Relaxed structures from a DFT study of these cases:
- an O vacancy with added H near the interface of SiO2 on the polar faces of 4H-SiC
- an O vacancy near the interface of SiO2 on the polar faces of 4H-SiC

They can include metastable forms and reference structures, such as a clean host or a free molecule. Learned potentials proposed many of the starting structures, and made any amorphous part.

A periodic cell (C91H9O62Si120, charge +1), relaxed in r2SCAN:
282
Lattice="11.0972 0 0 -0.4268 11.089 0 -0.8096 0.6209 25.9901" pbc="T T T"
C 4.038 4.651 0.488
C 0.848 5.327 0.501
C 4.921 1.661 0.619
C 3.167 7.65 0.595
C 7.956 1.06 0.718
C 1.868 2.408 0.74
C 6.16 6.871 0.71
C 8.271 9.042 0.708
C 2.31 10.584 0.745
C 10.841 0.119 0.767
C 9.988 3.044 0.84
C 7.017 3.906 0.773
C 0.176 8.298 0.802
C 5.296 9.831 0.775
C 9.16 6.078 0.864
Si 2.666 5.866 1.074
Si 3.608 2.903 1.232
Si 6.59 2.187 1.337
Si 0.58 3.628 1.324
Si 5.731 5.148 1.31
Si 4.878 8.099 1.341
Si 1.885 8.843 1.335
Si 7.029 10.337 1.271
Si 1.445 0.683 1.379
Si 8.715 4.325 1.425
Si -0.24 6.59 1.437
Si 7.851 7.34 1.374
Si 9.976 9.51 1.389
Si 4.028 11.063 1.353
Si 9.614 1.362 1.517
C 3.61 2.913 3.148
C 2.723 5.857 3.062
C 6.585 2.16 3.223
C 0.611 3.642 3.217
C 5.715 5.122 3.192
C 7.866 7.332 3.244
C 4.869 8.085 3.21
C 1.899 8.821 3.217
C 7.027 10.324 3.188
C 4.027 11.053 3.228
C 1.46 0.686 3.25
C 9.589 1.392 3.34
C 8.718 4.363 3.281
C -0.226 6.584 3.284
C 9.993 9.531 3.261
Si 5.3 3.394 3.84
Si 2.326 4.145 3.799
Si 4.426 6.351 3.802
Si 1.488 7.085 3.84
Si 6.584 8.584 3.843
Si 6.164 0.44 3.86
Si 3.176 1.192 3.853
Si 0.202 1.919 3.904
Si 8.287 2.638 3.9
Si 10.437 4.858 3.89
Si 7.427 5.606 3.867
Si 9.577 7.815 3.894
Si 3.598 9.323 3.861
Si 0.611 10.041 3.879
Si 8.718 10.758 3.909
C 6.164 0.426 5.749
C 5.306 3.389 5.736
C 2.336 4.138 5.714
C 7.432 5.606 5.749
C 4.441 6.351 5.71
C 1.49 7.084 5.736
C 6.583 8.575 5.736
C 3.179 1.184 5.751
C 0.196 1.913 5.78
C 8.288 2.638 5.773
C 10.437 4.858 5.765
C 9.58 7.815 5.771
C 3.601 9.316 5.751
C 0.617 10.04 5.769
C 8.718 10.761 5.783
Si 1.476 0.681 6.4
Si 9.575 1.405 6.388
Si 6.578 2.145 6.383
Si 3.605 2.904 6.382
Si 0.635 3.64 6.379
Si 8.721 4.369 6.377
Si 5.719 5.12 6.36
Si 2.755 5.853 6.378
Si -0.22 6.587 6.373
Si 7.859 7.337 6.369
Si 4.876 8.075 6.368
Si 1.903 8.808 6.388
Si 10.007 9.54 6.404
Si 7.009 10.287 6.402
Si 4.031 11.036 6.391
C 5.721 5.12 8.242
C -0.214 6.59 8.247
C 7.859 7.341 8.241
C 1.475 0.679 8.289
C 9.576 1.4 8.258
C 6.577 2.135 8.262
C 3.609 2.895 8.281
C 0.642 3.637 8.256
C 8.728 4.366 8.25
C 2.755 5.849 8.275
C 4.882 8.071 8.262
C 1.904 8.805 8.277
C 10.009 9.543 8.285
C 7.011 10.288 8.289
C 4.031 11.029 8.285
Si 6.989 3.867 8.842
Si 9.16 6.122 8.834
Si 7.872 0.926 8.921
Si 4.878 1.66 8.942
Si 1.907 2.409 8.927
Si 10.037 3.115 8.856
Si 4.03 4.616 8.92
Si 1.05 5.354 8.915
Si 6.16 6.839 8.893
Si 3.185 7.573 8.919
Si 0.196 8.308 8.908
Si 8.294 9.054 8.911
Si 5.305 9.791 8.926
Si 2.328 10.531 8.919
Si -0.666 11.274 8.914
C 10.05 3.1 10.717
C 6.984 3.855 10.693
C 9.162 6.125 10.682
C 7.878 0.928 10.831
C 1.907 2.414 10.834
C 4.037 4.614 10.827
C 1.051 5.348 10.824
C 6.165 6.835 10.791
C 3.192 7.573 10.825
C 0.194 8.301 10.798
C 8.296 9.05 10.804
C 5.309 9.789 10.831
C 2.326 10.529 10.808
C -0.668 11.279 10.806
C 4.879 1.655 10.87
Si 8.731 4.36 11.114
Si 1.472 0.68 11.42
Si 5.77 5.097 11.399
Si -0.257 6.566 11.408
Si 7.881 7.304 11.4
Si 1.897 8.804 11.429
Si 10.014 9.548 11.408
Si 7.021 10.283 11.45
Si 9.587 1.43 11.463
Si 6.605 2.168 11.458
Si 3.6 2.905 11.505
Si 0.603 3.626 11.464
Si 2.764 5.849 11.462
Si 4.901 8.065 11.473
Si 4.021 11.002 11.487
C 8.739 4.34 12.839
C 1.478 0.679 13.279
C 5.816 5.082 13.282
C -0.283 6.535 13.311
C 7.902 7.273 13.298
C 1.881 8.798 13.306
C 10.018 9.56 13.28
C 7.024 10.279 13.339
C 9.585 1.454 13.445
C 6.62 2.177 13.393
C 0.566 3.627 13.421
C 2.785 5.861 13.369
C 4.921 8.056 13.419
C 4.021 10.982 13.412
C 3.585 2.921 13.469
Si 7.637 5.44 13.813
Si 8.356 2.881 13.896
Si 10.196 4.795 13.866
Si 4.556 6.299 13.936
Si 1.423 7.074 13.909
Si 9.598 7.816 13.862
Si 0.62 10.045 13.899
Si 8.731 10.778 13.948
Si 6.173 0.426 13.971
Si 3.165 1.148 13.975
Si 0.227 1.875 14.007
Si 5.349 3.412 13.972
Si 2.251 4.195 14.045
Si 6.665 8.527 13.98
Si 3.56 9.217 14.046
C 8.719 4.409 15.164
H 1.266 7.145 15.358
O 9.544 7.945 15.496
O 0.677 10.207 15.548
O 6.076 0.414 15.59
O 2.962 1.028 15.611
O 5.513 3.618 15.608
O 4.791 6.16 15.571
O 6.993 8.563 15.617
O 8.738 10.518 15.585
O 0.431 1.656 15.673
O 2.008 4.474 15.666
O 3.34 8.938 15.67
Si 8.493 9.005 16.149
Si 1.536 0.541 16.233
H 8.7 4.45 16.25
Si 5.194 4.909 16.532
Si 6.242 0.723 17.148
H 10.405 1.706 17.094
Si 2.412 5.127 17.096
O 2.448 6.742 17.119
Si 3.094 8.236 17.124
O 7.461 1.768 17.329
O 3.89 4.566 17.431
O 4.903 1.429 17.745
O 6.289 5.27 17.665
O 8.77 8.941 17.721
O 4.553 8.167 17.813
O 1.222 11.49 17.84
O 6.101 10.387 17.883
O 10.032 1.496 17.964
O 2.103 9.091 18.085
O 1.502 4.554 18.316
Si 8.623 2.118 18.393
O 8.752 3.739 18.552
O 8.97 6.453 18.722
Si 5.598 9.05 18.655
Si 1.497 10.317 18.948
Si 8.411 7.963 18.95
Si 4.578 2.191 19.135
O 6.8 8.05 19.075
O 3 2.542 19.252
Si 5.894 5.027 19.256
O 5.48 3.477 19.419
Si 8.714 5.049 19.501
Si 1.891 3.639 19.598
H 4.856 5.932 19.74
O 0.098 9.997 19.695
O 8.179 1.407 19.785
O 4.882 9.543 20.009
O 7.239 5.201 20.15
O 0.536 2.965 20.181
O 2.526 10.664 20.175
O 4.996 1.155 20.296
O 9.09 8.541 20.295
O 9.813 4.841 20.678
Si 4.077 10.76 20.676
O 2.485 4.593 20.834
Si -0.989 9.665 20.834
Si 8.672 1.123 21.288
Si -0.515 3.548 21.282
O 9.258 10.94 21.345
O 9.537 2.429 21.742
O 1.041 6.639 21.683
Si 1.631 5.177 22.051
O -0.213 8.986 22.12
O 7.355 0.915 22.225
O 4.506 10.683 22.241
O 0.465 4.146 22.477
Si 0.312 7.628 22.747
Si 5.621 11.524 23.078
O 2.512 5.602 23.487
O -0.759 6.776 23.579
H 2.145 6.584 23.689
O 5.233 1.594 23.846
O 1.54 7.8 23.854
O 3.999 3.709 24.125
O 2.6 1.603 24.343
O 9.804 2.031 24.327
O 9.269 4.506 24.276
O 5.067 6.018 24.299
O 6.762 8.221 24.303
O 4.074 8.299 24.287
O 2.364 10.159 24.292
O 8.708 10.383 24.331
O 6.149 10.63 24.307
O -0.012 11.216 24.331
Si 4.056 2.217 24.728
Si 3.732 5.163 24.664
Si 5.396 7.528 24.848
Si 2.591 8.663 24.788
Si 7.328 9.679 24.849
Si 9.912 5.91 24.876
Si 1.478 11.351 24.903
Si 9.629 11.623 24.898
Si 8.888 3.134 25.098
O 7.494 2.166 25.312
O 8.592 6.715 25.418
H 1.002 3.014 25.633
H 6.279 4.515 25.67
H -0.671 8.875 25.696
H 4.48 10.472 25.673

A periodic cell (C91H9O62Si120, charge -1), relaxed in r2SCAN:
282
Lattice="11.0972 0 0 -0.4268 11.089 0 -0.8096 0.6209 25.9901" pbc="T T T"
C 4.022 4.63 0.482
C 4.908 1.627 0.639
C 0.86 5.31 0.636
C 3.148 7.619 0.621
C 7.942 1.033 0.741
C 6.145 6.85 0.708
C 8.262 9.021 0.717
C 10.833 0.096 0.768
C 1.86 2.378 0.752
C 9.992 3.011 0.843
C 7.01 3.883 0.779
C 9.19 6.049 0.823
C 0.168 8.275 0.835
C 5.287 9.804 0.79
C 2.299 10.566 0.759
Si 2.65 5.823 1.092
Si 3.533 2.871 1.188
Si 1.455 0.728 1.349
Si 6.569 2.167 1.34
Si 0.627 3.563 1.308
Si 5.699 5.113 1.287
Si 7.854 7.3 1.339
Si 4.857 8.07 1.335
Si 1.878 8.827 1.341
Si 7.015 10.316 1.277
Si 8.726 4.297 1.392
Si 9.977 9.495 1.391
Si 4.011 11.042 1.355
Si 9.615 1.34 1.512
Si -0.23 6.554 1.463
C 2.724 5.835 3.097
C 6.577 2.143 3.235
C 3.613 2.896 3.163
C 0.594 3.618 3.248
C 5.707 5.103 3.192
C 7.863 7.306 3.23
C 4.86 8.063 3.218
C 1.891 8.8 3.235
C 7.017 10.302 3.199
C 4.018 11.031 3.24
C 1.448 0.653 3.264
C 9.584 1.372 3.347
C 8.714 4.348 3.27
C -0.24 6.572 3.316
C 9.982 9.513 3.272
Si 3.161 1.181 3.841
Si 5.286 3.377 3.834
Si 2.317 4.115 3.795
Si 7.419 5.583 3.847
Si 4.417 6.326 3.802
Si 1.483 7.061 3.843
Si 6.576 8.558 3.828
Si 6.152 0.424 3.855
Si 0.202 1.9 3.901
Si 8.282 2.623 3.885
Si 10.433 4.834 3.887
Si 9.568 7.796 3.891
Si 3.589 9.303 3.858
Si 0.605 10.027 3.877
Si 8.711 10.742 3.904
C 5.302 3.376 5.747
C 2.328 4.121 5.729
C 7.425 5.591 5.747
C 4.436 6.335 5.722
C 6.575 8.558 5.736
C 6.155 0.412 5.756
C 3.17 1.167 5.759
C 0.186 1.894 5.792
C 8.282 2.626 5.774
C 10.424 4.845 5.777
C 1.481 7.068 5.75
C 9.566 7.803 5.779
C 3.593 9.299 5.76
C 0.606 10.02 5.781
C 8.709 10.747 5.789
Si 1.466 0.665 6.393
Si 9.567 1.392 6.38
Si 6.571 2.134 6.373
Si 3.597 2.889 6.374
Si 0.625 3.624 6.371
Si 8.713 4.356 6.369
Si 5.713 5.105 6.353
Si 2.747 5.836 6.373
Si -0.231 6.572 6.366
Si 7.849 7.321 6.361
Si 4.868 8.059 6.361
Si 1.892 8.791 6.385
Si 9.996 9.525 6.399
Si 7 10.271 6.391
Si 4.02 11.023 6.382
C 5.713 5.109 8.246
C 7.848 7.329 8.244
C 1.466 0.668 8.294
C 9.564 1.389 8.262
C 6.569 2.124 8.264
C 3.6 2.883 8.285
C 0.631 3.626 8.261
C 8.716 4.355 8.255
C 2.747 5.839 8.282
C -0.225 6.58 8.252
C 4.873 8.06 8.266
C 1.894 8.794 8.284
C 9.998 9.532 8.29
C 7.001 10.276 8.291
C 4.021 11.018 8.288
Si 10.027 3.105 8.85
Si 6.979 3.856 8.838
Si 9.15 6.112 8.829
Si 7.862 0.915 8.914
Si 4.869 1.65 8.934
Si 1.897 2.399 8.919
Si 4.021 4.606 8.913
Si 1.04 5.344 8.908
Si 6.151 6.828 8.888
Si 3.176 7.563 8.913
Si 0.186 8.299 8.903
Si 8.284 9.043 8.905
Si 5.295 9.781 8.918
Si 2.318 10.521 8.913
Si -0.676 11.264 8.908
C 10.039 3.094 10.717
C 6.973 3.847 10.695
C 9.15 6.118 10.683
C 7.867 0.92 10.832
C 1.896 2.408 10.833
C 4.027 4.609 10.827
C 1.04 5.342 10.825
C 6.155 6.828 10.792
C 3.182 7.568 10.826
C 0.182 8.295 10.8
C 8.284 9.044 10.806
C 5.299 9.782 10.83
C 2.315 10.523 10.807
C -0.68 11.273 10.806
C 4.869 1.649 10.87
Si 8.72 4.353 11.109
Si 1.461 0.675 11.411
Si 5.759 5.091 11.393
Si -0.269 6.56 11.402
Si 7.87 7.298 11.395
Si 1.886 8.799 11.422
Si 10.002 9.542 11.404
Si 7.009 10.278 11.445
Si 9.575 1.424 11.456
Si 6.594 2.162 11.453
Si 3.59 2.901 11.496
Si 0.593 3.621 11.456
Si 2.754 5.844 11.454
Si 4.891 8.059 11.465
Si 4.011 10.997 11.477
C 8.728 4.338 12.836
C 1.466 0.678 13.273
C 5.805 5.08 13.279
C -0.295 6.533 13.31
C 7.891 7.27 13.298
C 1.869 8.797 13.303
C 10.007 9.558 13.28
C 7.011 10.278 13.34
C 9.573 1.451 13.443
C 6.609 2.175 13.394
C 0.555 3.626 13.415
C 2.774 5.86 13.364
C 4.91 8.055 13.413
C 4.01 10.98 13.402
C 3.574 2.921 13.463
Si 7.626 5.437 13.81
Si 8.345 2.878 13.893
Si 10.185 4.792 13.861
Si 4.544 6.299 13.928
Si 1.412 7.073 13.903
Si 9.586 7.814 13.861
Si 0.609 10.046 13.895
Si 8.719 10.777 13.944
Si 6.157 0.426 13.969
Si 3.155 1.149 13.96
Si 0.216 1.876 13.998
Si 5.337 3.412 13.969
Si 2.24 4.195 14.038
Si 6.652 8.525 13.975
Si 3.55 9.218 14.034
C 8.709 4.406 15.162
H 1.254 7.148 15.351
O 9.529 7.945 15.496
O 0.668 10.219 15.545
O 6.036 0.421 15.588
O 2.956 1.037 15.594
O 5.495 3.623 15.606
O 4.783 6.167 15.562
O 6.977 8.562 15.613
O 8.723 10.517 15.581
O 0.423 1.668 15.663
O 1.995 4.485 15.656
O 3.333 8.951 15.658
Si 8.476 9.005 16.146
Si 1.531 0.557 16.22
H 8.69 4.447 16.248
Si 5.177 4.916 16.528
Si 6.2 0.743 17.146
H 10.374 1.734 17.095
Si 2.392 5.141 17.089
O 2.443 6.758 17.099
Si 3.09 8.25 17.112
O 7.418 1.792 17.305
O 3.87 4.578 17.419
O 6.268 5.283 17.66
O 8.744 8.946 17.717
O 1.665 0.436 17.821
O 4.861 1.441 17.751
O 4.552 8.174 17.791
O 9.976 1.494 17.944
O 6.078 10.407 17.874
O 2.105 9.117 18.064
O 1.469 4.586 18.291
Si 8.576 2.132 18.382
O 8.71 3.752 18.533
O 8.931 6.462 18.707
Si 5.574 9.072 18.651
Si 1.479 10.339 18.924
Si 8.388 7.973 18.954
Si 4.531 2.215 19.143
O 6.779 8.082 19.087
O 2.972 2.616 19.259
Si 5.872 5.032 19.255
O 5.478 3.476 19.401
Si 8.692 5.056 19.498
Si 1.845 3.71 19.618
O 0.039 10.032 19.579
H 4.823 5.928 19.731
O 8.111 1.414 19.758
O 4.824 9.565 19.978
O 0.484 2.976 20.106
O 7.214 5.219 20.143
O 2.476 10.669 20.177
O 4.931 1.17 20.299
O 9.084 8.549 20.288
O 9.79 4.849 20.658
Si 4.031 10.771 20.685
O 2.381 4.686 20.822
Si -0.992 9.707 20.774
Si 8.628 1.137 21.264
Si -0.526 3.549 21.257
O 9.225 10.962 21.274
O 9.491 2.444 21.682
O 0.909 6.628 21.782
O -0.141 9.09 22.012
O 7.321 0.894 22.197
Si 1.612 5.2 22.172
O 4.491 10.665 22.229
O 0.459 4.074 22.43
Si 0.255 7.727 22.754
Si 5.603 11.504 23.087
O 2.552 5.494 23.449
O 9.909 7.114 23.369
H 9.109 7.656 23.389
O 5.229 1.555 23.858
O 1.227 7.924 24.01
H 0.2 5.538 24.105
O 4.125 3.693 24.206
O 2.629 1.57 24.313
O 9.719 1.971 24.283
O 9.137 4.486 24.282
O 5.054 5.996 24.3
O 3.984 8.235 24.279
O 6.737 8.19 24.317
O 2.387 10.14 24.342
O 8.715 10.321 24.334
O 6.151 10.592 24.286
O -0.011 11.2 24.331
Si 3.661 5.158 24.603
Si 4.057 2.201 24.754
Si 5.332 7.499 24.84
Si 2.487 8.6 24.789
Si 10.072 5.793 24.853
Si 7.317 9.654 24.868
Si 1.484 11.348 24.913
Si 9.628 11.601 24.901
Si 8.862 3.103 25.096
O 7.463 2.132 25.337
O 8.748 6.712 25.402
H 6.244 4.485 25.675
H -0.665 8.838 25.731
H 4.451 10.442 25.688

A periodic cell (C91H9O62Si120, charge -1), relaxed in r2SCAN:
282
Lattice="11.0972 0 0 -0.4268 11.089 0 -0.8096 0.6209 25.9901" pbc="T T T"
C 4.06 4.645 0.533
C 4.928 1.633 0.633
C 10.841 0.134 0.74
C 1.893 2.387 0.724
C 9.991 3.069 0.705
C 6.151 6.863 0.703
C 3.159 7.625 0.656
C 8.271 9.035 0.696
C 2.308 10.568 0.739
C 7.935 1.031 0.767
C 7.025 3.892 0.786
C 1.066 5.368 0.813
C 9.209 6.052 0.784
C 0.179 8.303 0.803
C 5.295 9.815 0.78
Si 3.558 2.882 1.192
Si 1.472 0.741 1.322
Si 0.659 3.577 1.251
Si 5.732 5.127 1.304
Si 2.785 5.864 1.26
Si 7.866 7.316 1.321
Si 4.871 8.089 1.333
Si 1.889 8.84 1.343
Si 7.023 10.321 1.278
Si 4.02 11.05 1.341
Si 6.574 2.178 1.356
Si 8.744 4.316 1.37
Si -0.195 6.582 1.422
Si 9.986 9.524 1.36
Si 9.635 1.387 1.462
C 1.467 0.671 3.245
C 6.591 2.161 3.244
C 3.634 2.908 3.166
C 0.614 3.636 3.211
C 5.738 5.121 3.207
C 2.789 5.861 3.182
C 7.886 7.323 3.217
C 4.885 8.081 3.222
C 1.907 8.817 3.235
C 10.002 9.537 3.248
C 7.035 10.318 3.194
C 4.033 11.044 3.231
C 9.606 1.408 3.307
C 8.741 4.365 3.25
C -0.218 6.59 3.285
Si 3.179 1.194 3.835
Si 5.306 3.395 3.842
Si 2.34 4.126 3.801
Si 7.449 5.6 3.842
Si 4.469 6.352 3.846
Si 6.601 8.577 3.825
Si 6.167 0.438 3.851
Si 0.224 1.922 3.879
Si 8.303 2.644 3.873
Si 10.458 4.852 3.866
Si 1.504 7.082 3.852
Si 9.59 7.817 3.872
Si 3.609 9.318 3.857
Si 0.622 10.048 3.865
Si 8.733 10.77 3.878
C 2.346 4.132 5.73
C 7.451 5.606 5.743
C 4.469 6.355 5.747
C 6.599 8.573 5.733
C 6.173 0.426 5.751
C 3.189 1.181 5.754
C 0.206 1.912 5.775
C 8.303 2.642 5.763
C 5.32 3.393 5.752
C 10.448 4.861 5.761
C 1.498 7.084 5.752
C 9.589 7.82 5.764
C 3.613 9.312 5.76
C 0.625 10.039 5.772
C 8.73 10.769 5.769
Si 1.485 0.681 6.385
Si 9.589 1.409 6.37
Si 6.592 2.148 6.37
Si 3.616 2.901 6.375
Si 0.644 3.639 6.367
Si 8.737 4.371 6.362
Si 5.741 5.119 6.362
Si 2.768 5.851 6.374
Si -0.213 6.588 6.361
Si 7.873 7.337 6.355
Si 4.893 8.079 6.37
Si 1.911 8.809 6.382
Si 10.016 9.544 6.387
Si 7.022 10.289 6.383
Si 4.039 11.037 6.381
C 8.738 4.367 8.249
C -0.208 6.592 8.247
C 7.869 7.342 8.239
C 1.484 0.682 8.287
C 9.585 1.403 8.253
C 6.589 2.136 8.261
C 3.619 2.896 8.285
C 0.649 3.638 8.256
C 5.736 5.121 8.251
C 2.766 5.852 8.281
C 4.894 8.077 8.27
C 1.913 8.808 8.28
C 10.016 9.546 8.28
C 7.022 10.29 8.284
C 4.04 11.032 8.287
Si 10.046 3.117 8.846
Si 7.001 3.867 8.838
Si 9.169 6.123 8.825
Si 7.883 0.928 8.909
Si 4.889 1.663 8.934
Si 1.915 2.412 8.918
Si 4.04 4.618 8.915
Si 1.059 5.356 8.906
Si 6.171 6.842 8.888
Si 3.195 7.577 8.913
Si 0.203 8.312 8.897
Si 8.303 9.056 8.899
Si 5.316 9.796 8.918
Si 2.336 10.535 8.91
Si -0.657 11.277 8.902
C 10.057 3.104 10.714
C 6.992 3.857 10.694
C 9.168 6.128 10.68
C 7.885 0.931 10.828
C 1.914 2.418 10.833
C 4.044 4.618 10.829
C 1.058 5.352 10.823
C 6.173 6.839 10.791
C 3.199 7.577 10.826
C 0.199 8.305 10.794
C 8.302 9.054 10.8
C 5.316 9.794 10.829
C 2.332 10.534 10.805
C -0.662 11.283 10.801
C 4.887 1.66 10.87
Si 8.739 4.363 11.107
Si 1.478 0.685 11.412
Si 5.777 5.101 11.393
Si -0.251 6.57 11.399
Si 7.888 7.308 11.392
Si 1.903 8.809 11.421
Si 10.019 9.552 11.399
Si 7.027 10.288 11.442
Si 9.594 1.434 11.453
Si 6.612 2.172 11.453
Si 3.607 2.909 11.5
Si 0.61 3.63 11.457
Si 2.77 5.853 11.457
Si 4.908 8.07 11.465
Si 4.027 11.007 11.478
C 8.745 4.346 12.834
C 1.482 0.685 13.274
C 5.822 5.087 13.278
C -0.279 6.542 13.306
C 7.907 7.279 13.293
C 1.884 8.804 13.3
C 10.022 9.566 13.273
C 7.028 10.286 13.335
C 9.59 1.46 13.441
C 6.626 2.182 13.392
C 0.571 3.633 13.418
C 2.789 5.867 13.368
C 4.925 8.062 13.413
C 4.024 10.988 13.404
C 3.589 2.927 13.471
Si 7.642 5.446 13.807
Si 8.362 2.886 13.891
Si 10.202 4.801 13.861
Si 4.561 6.306 13.93
Si 1.426 7.081 13.903
Si 9.602 7.823 13.856
Si 0.623 10.052 13.893
Si 8.735 10.784 13.939
Si 6.173 0.431 13.966
Si 3.168 1.153 13.97
Si 0.232 1.881 14.001
Si 5.354 3.419 13.969
Si 2.254 4.202 14.048
Si 6.668 8.534 13.971
Si 3.563 9.224 14.037
C 8.725 4.415 15.159
H 1.264 7.156 15.351
O 9.545 7.954 15.489
O 0.675 10.216 15.543
O 6.051 0.418 15.583
O 2.963 1.029 15.605
O 5.519 3.63 15.604
O 4.801 6.172 15.562
O 6.994 8.569 15.607
O 8.739 10.525 15.575
O 0.437 1.666 15.666
O 2.005 4.483 15.669
O 3.338 8.951 15.66
Si 8.492 9.013 16.141
Si 1.536 0.548 16.233
H 8.704 4.455 16.245
Si 5.197 4.922 16.528
Si 6.223 0.734 17.142
H 10.404 1.748 17.092
Si 2.412 5.138 17.103
O 2.452 6.754 17.097
Si 3.09 8.249 17.116
O 7.449 1.773 17.293
O 3.893 4.578 17.419
O 4.889 1.44 17.745
O 6.288 5.291 17.658
O 8.76 8.954 17.71
O 4.55 8.175 17.794
O 1.22 11.499 17.836
O 10.012 1.508 17.944
O 6.09 10.396 17.866
O 2.099 9.106 18.07
O 1.515 4.59 18.332
Si 8.6 2.127 18.374
O 8.714 3.75 18.508
Si 5.588 9.062 18.646
O 8.953 6.461 18.674
Si 8.401 7.968 18.937
Si 1.482 10.32 18.949
Si 4.575 2.207 19.144
O 6.789 8.059 19.053
O 3.018 2.612 19.272
Si 5.9 5.031 19.254
O 5.522 3.47 19.394
Si 8.713 5.057 19.468
O 8.143 1.405 19.749
Si 1.901 3.704 19.652
H 4.843 5.913 19.736
O 0.078 9.991 19.668
O 4.859 9.553 19.986
O 0.548 2.967 20.15
O 7.246 5.226 20.134
O 2.513 10.673 20.166
O 4.982 1.157 20.291
O 9.074 8.542 20.273
O 9.824 4.839 20.611
Si 4.061 10.763 20.682
Si -0.997 9.656 20.833
O 2.432 4.651 20.884
Si -0.502 3.556 21.249
Si 8.659 1.128 21.255
O 9.241 10.946 21.29
O 9.527 2.438 21.661
O 0.991 6.653 21.781
O -0.238 8.993 22.102
O 7.344 0.903 22.183
Si 1.631 5.215 22.192
O 4.505 10.667 22.232
O 0.411 4.15 22.459
Si 0.106 7.574 22.783
O 9.812 6.772 23.109
Si 5.616 11.531 23.066
O 2.48 5.487 23.539
O 5.247 1.621 23.785
O 8.371 4.394 23.992
O 1.036 7.78 24.115
O 4.076 3.702 24.228
O 2.698 1.489 24.29
O 9.61 2.035 24.254
Si 9.359 5.702 24.259
O 5.038 5.994 24.308
O 3.871 8.169 24.285
O 6.652 8.239 24.298
O 2.217 10.026 24.299
O 8.694 10.384 24.327
O 6.141 10.648 24.296
O -0.036 11.334 24.295
H -0.504 5.026 24.625
Si 3.645 5.169 24.643
Si 4.081 2.197 24.739
Si 5.276 7.514 24.83
Si 2.355 8.501 24.79
Si 7.304 9.676 24.838
Si 1.463 11.322 24.885
Si 9.596 11.674 24.87
Si 8.636 3.109 24.998
O 8.643 6.702 25.333
O 7.335 2.108 25.351
H 6.23 4.502 25.681
H 0.295 6.081 25.719
H -0.647 8.877 25.698
H 4.454 10.437 25.677
